Calculated properties

formula, system, theory, remark, Ge 2p XPS chemical shift relative to the average binding energy inside defect-free Si0.5Ge0.5 [eV]
fully strained Si0.5Ge0.5 on Si(001), Ge atom (bonded to 1 Si at 2.40 Å and 2 Ge at 2.44 to 2.58 Å; 2.1 Å from the defect's centre; 6.3 Å into the Si0.5Ge0.5 from the interface) at a Si vacancy (charge 0; 4.9 Å into the Si0.5Ge0.5 from the interface) in a stack, HSE06 ΔSCF, atoms' shifts narrowly missed their lab check; one small model of the interface, -0.07